Computed values

The recoil ejection of SiCl from the surface of initially bare Si(100), with buckled dimers (p(2×2)), then modified (added Cl: 3.4 per nm²) (kick along the outward normal to the group SiCl as a whole, which has 3 Si-Si bonds to the surface and whose Si lies 1.94 Å below the highest atom, 1.18 nm² cell at 0 K) was studied in r²SCAN molecular dynamics (remark: this method missed its lab check on differences between elements' cohesive energies; the threshold for a recoil of one of its atoms alone could be quite different), where its threshold recoil energy Eth equals 8.92 eV and its minimum recoil energy for ejection over the removal energy at frozen geometry equals 1.47.